DFT results

- Si(100)(2×1) with H–Si–Si–H dimers after replacement of H by F to a coverage of 0.8 × 10¹⁴ atoms/cm², recoil ejection of SiF from the surface, SiF group with 3 Si–Si bonds to the solid and its Si at 1.51 Å below the outermost atom, launched as a whole along the outward normal, 1.18 nm² surface cell, T = 0 K: HSE06 on r2SCAN geometries (remark: the same calculation in r2SCAN missed its lab check on differences between elements' cohesive energies) frozen-atom removal energy (to take neutral SiF far away with every atom frozen) 6.47 eV